First-principles data

| compound | symmetry | case | theory | remark | result |
|---|---|---|---|---|---|
| SnGe3Si6 | Imm2 | +3% biaxial strain in the (100) plane, other dimensions held | BEEF-vdW | without LO-TO splitting | highest zone-center phonon frequency 442 cm-1 |
| AlZrSr2O6 | Fm-3m | - | r2SCAN meta-GGA | - | volume 12 Å³/atom |
| Co2NiCu3Zn3Al3 | Cmm2 | - | DFT (PBEsol) | - | bulk modulus 148 GPa |
| cubic CdO2 | Pa-3 | - | r2SCAN meta-GGA | - | formation energy -0.7 eV/atom |